Computed values

[rev-vdW-DF2] C2H5-precovered Ru(10-15) (5.9 C2H5 per nm²) with adsorbed HCO, supercell area of 1.35 nm² (remark: the layer rearranges into a higher form than its reference, and a lower one may exist; the layer has a lower arrangement that the search missed; the search may have missed a lower arrangement of the layer): minimum bond length from adsorbed-species carbon to surface ruthenium = 2.06 Å, minimum bond length from adsorbed-species hydrogen to surface ruthenium = 1.86 Å, minimum bond length from adsorbed-species oxygen to surface ruthenium = 2.19 Å, adsorbate C–H bond length = 1.21 Å, adsorbate C–O bond length = 1.36 Å